Calculated properties

r²SCAN gives S replacing Te in CdI2-type palladium ditelluride (1 in 36) a ⟨d⟩ from the doped site to its 3 NNs of 2.499 Å and a volumetric strain based on volume per atom of -0.643 %.
r²SCAN gives H replacing O in stishovite (silicon(IV) oxide) (P42/mnm) (25% H) (remark: doubtful: the result may have an error that comes from the set-up or the analysis) a ⟨d⟩ from the doped site to its 3 NNs of 1.851 Å.
r2SCAN+D3(BJ) gives In replacing Ga (3-fold site) in GaB3N2P2 (Cm) (1 in 4) a ⟨d⟩ from the doped site to its 3 NNs of 2.158 Å and a volumetric strain based on volume per atom of 2.162 %.
GGA-PBEsol gives Pb replacing Al (next to 3 Co) in CoCuAl3 (R3m) (1 in 21) a ⟨d⟩ from the doped site to its 3 NNs of 2.510 Å and a volumetric strain based on volume per atom of 5.072 %.
GGA-PBEsol predicts that Be replacing O (site 1 of 2) in SrNi4O8 (R-3m) (1 in 16) has a ⟨d⟩ from the doped site to its 3 NNs of 1.542 Å and a volumetric strain based on volume per atom of 1.383 %.
r²SCAN gives Br replacing B (3-fold site) in Ti3B4 (Immm) (25% Br) a ⟨d⟩ from the doped site to its 3 NNs of 2.626 Å and a volumetric strain based on volume per atom of 39.51 %.
r²SCAN predicts that Mg replacing Li in LiRuO3 (R-3c) (1 in 8) (remark: doubtful: the cell's symmetry or starting geometry may have kept it from a lower structure) has a ⟨d⟩ from the doped site to its 3 NNs of 1.926 Å.
r²SCAN predicts that S replacing O (next to 1 Bi and 2 Ga) in GaBiO4 (Cmmm) (1 in 16) (remark: doubtful: the result may have an error that comes from the set-up or the analysis) has a ⟨d⟩ from the doped site to its 3 NNs of 2.353 Å.
r²SCAN predicts that B replacing O in LaCr4Cu3O12 (Im-3) (1 in 24) (remark: doubtful: a label or description may not fit the structure that was computed) has a ⟨d⟩ from the doped site to its 3 NNs of 1.866 Å.
r²SCAN gives P replacing N (3-fold site) in KH8N3 (C2221) (1 in 18) a ⟨d⟩ from the doped site to its 3 NNs of 1.736 Å and a volumetric strain based on volume per atom of 5.428 %.
HSE predicts that Ti replacing Se in TeSeO4 (Cc) (1 in 4) has a ⟨d⟩ from the doped site to its 3 NNs of 1.840 Å.
r2SCAN+D3(BJ) predicts that Ta replacing Po in PoSbBr (P3m1) (1 in 9) has a ⟨d⟩ from the doped site to its 3 NNs of 2.546 Å and a volumetric strain based on volume per atom of -0.722 %.
r²SCAN predicts that Se replacing Te in Rh2BiTe3 (P-3) (1 in 18) has a ⟨d⟩ from the doped site to its 3 NNs of 2.510 Å.
r2SCAN+D3(BJ) predicts that Br replacing Te (site 4 of 4) in Ga8Te4SeS3 (Pm) (1 in 8) (remark: doubtful: the k-mesh, or the interpolation on it, may be too coarse) has a ⟨d⟩ from the doped site to its 3 NNs of 2.672 Å.
r2SCAN+D3(BJ) predicts that Br replacing Se (site 2 of 6) in In5Ga3Se6S2 (P3m1) (16.7% Br) has a ⟨d⟩ from the doped site to its 3 NNs of 2.786 Å and a volumetric strain based on volume per atom of -0.140 %.
r2SCAN+D3(BJ) gives Cd replacing Se (site 1 of 2) in β-selenious anhydride (1 in 16) a ⟨d⟩ from the doped site to its 3 NNs of 2.273 Å and a volumetric strain based on volume per atom of 3.476 %.
GGA-PBEsol gives As substituting for Se (site 4 of 4) in BaGe3Se4 (Pm) (1 in 16) (remark: doubtful: the cells may differ in a second way, such as a distortion that only some of them made, so their differences needn't come from the stated change) a ⟨d⟩ from the doped site to its 3 NNs of 2.635 Å and a volumetric strain based on volume per atom of -1.408 %.
r²SCAN gives Bi replacing Te in RbScTe2 (R-3m) (1 in 14) (remark: doubtful: the k-mesh, or the interpolation on it, may be too coarse) a ⟨d⟩ from the doped site to its 3 NNs of 2.994 Å.
HSE predicts that Se replacing O (next to 3 Nb) in R-diniobium pentoxide (C2/m) (1 in 30) (remark: doubtful: the result may have an error that comes from the set-up or the analysis) has a ⟨d⟩ from the doped site to its 3 NNs of 2.543 Å.
rev-vdW-DF2 predicts that Mo replacing Te (site 1 of 3) in alpha-diarsenic tritelluride (1 in 18) has a ⟨d⟩ from the doped site to its 3 NNs of 2.528 Å and a volumetric strain based on volume per atom of -4.309 %.
r²SCAN predicts that Cl substituting for O in CaCo3V4O12 (Im-3) (1 in 24) has a ⟨d⟩ from the doped site to its 3 NNs of 2.240 Å and a volumetric strain based on volume per atom of 3.059 %.
r2SCAN+D3(BJ) predicts that Ge replacing S in 1T-niobium(IV) sulfide (1 in 18) (remark: doubtful) has a ⟨d⟩ from the doped site to its 3 NNs of 2.747 Å.
r2SCAN+rVV10 gives As substituting for S (site 4 of 4) in W2SnS4Se2 (P1) (1 in 16) (remark: doubtful: the result may have an error that comes from the set-up or the analysis) a ⟨d⟩ from the doped site to its 3 NNs of 2.538 Å.
r²SCAN predicts that Cl replacing B in α-molybdenum diboride (P6/mmm) (1 in 16) has a ⟨d⟩ from the doped site to its 3 NNs of 2.392 Å and a volumetric strain based on volume per atom of 10.22 %.
r2SCAN+D3(BJ) predicts that Sb substituting for Se (site 4 of 5) in HfSn4Se10 (C2/m) (1 in 20) (remark: doubtful: a label or description may not fit the structure that was computed) has a ⟨d⟩ from the doped site to its 3 NNs of 2.825 Å.